First-principles data

| Crystal | Case | Method | Remark | Energy of the transition state less that on the clean surface, both relative to the gas [eV] |
|---|---|---|---|---|
| reaction Ir(hfac)(CO)2* → Ir(CO)2* + hfac* on Ir(211) precovered with 2.2 Si per nm² | 1.82 nm² cell, hfac: hexafluoroacetylacetonate | r2SCAN+rVV10//rev-vdW-DF2 | the same calculation in rev-vdW-DF2 missed its lab check on clean surfaces' barriers; the barrier may be too high, as the path starts above the reactants' lowest state; the saddle has no imaginary mode on a rigid slab; it binds differently on the clean surface | 1.22 |
| Ru(0001) surface step N2H4(a) → NH2NH(a) + H(a) (1.9 MeCp/nm² preadsorbed) | surface cell area 1.59 nm² | RPBE//rev-vdW-DF2 | the clean surface's cell may differ in width | 0.42 |
| the reaction (CH3)3CNH2* → (CH3)3CNH* + H* on Mo(110) precovered with 2.3 (EtCp) per nm² | 1.75 nm² cell | RPBE//rev-vdW-DF2 | the clean surface's cell may differ in width | 1.13 |
| splitting of an acac ligand from adsorbed Rh(acac)3, giving adsorbed Rh(acac)2 and co-adsorbed acac, on the rhodium (111) surface precovered with 3.2 C2H5 per square nanometre | 1.57 nm² cell, acac: acetylacetonate | r2SCAN+rVV10//rev-vdW-DF2 | the same calculation in rev-vdW-DF2 missed its lab check on clean surfaces' barriers; the energy of spin polarization is rev-vdW-DF2's; DFT didn't follow the whole path; the slab's lower magnetic state isn't used; the clean surface's value is doubtful | 1.49 |